Computed values

With HSE06, we obtain for rhombohedral KNbO3 [R3m] (+1% biaxial strain in the (10-10) plane, other dimensions held) a calculated energy gap of 3.78 eV.

Calculations on K2PtSe2 [Immm] (strained +0.75% in shear between [100] and [010]) with DD-PBE0 yield a calculated energy gap of 2.20 eV.